DFT results

MoC (space group P63/mmc), (10-10) surface, 7.5 Å film / DFT (PBEsol) / specific surface energy 2.52 J/m2
ordered Sn$_{0.25}$Ge$_{0.625}$Si$_{0.125}$ (space group R3m, rhombohedral), neutral germanium on the tin site (next to 4 Ge), 32-atom cell, from the pure elements / r²SCAN+rVV10 (remark: doubtful: it includes the strain energy of another functional's geometry) / formation energy E$_f$ -0.07 eV
Sc$_2$AlN$_3$ (space group Cmc2$_1$, orthorhombic), (1 0 0) surface, 10.6 Å film / PW91 / E$_{vac}$ − E$_{VBM}$ 2.75 eV
TiBrCl (space group P4/nmm), neutral Ti-on-Br antisite, 24-atom cell / RPBE (remark: doubtful) / calculated E$_{LUMO}$ − E$_{HOMO}$ 0.000 eV